DFT results

substitutional Be on the Ni site in amorphous Ni₅₀Ta₅₀, mean across local environments, one per site by PBEsol on r2SCAN geometries (remark: the same calculation in r2SCAN missed its lab check; a learned potential made the glass; only 2 sites gave a value; sites were chosen for an easy hop of the host's atom) => vacancy-mechanism activation energy referenced to Ni self-diffusion, ΔEm − Eb with Eb positive for attraction 0.28 eV
substitutional B on the Ni site in amorphous Ni₅₅W₄₅, mean across local environments, one per site by r2SCAN (remark: this method missed its lab check; a learned potential made the glass; some hops differ from the host atom's; only 2 sites gave a value; sites were chosen for an easy hop of the host's atom) => vacancy-mechanism activation energy referenced to Ni self-diffusion, ΔEm − Eb with Eb positive for attraction -0.53 eV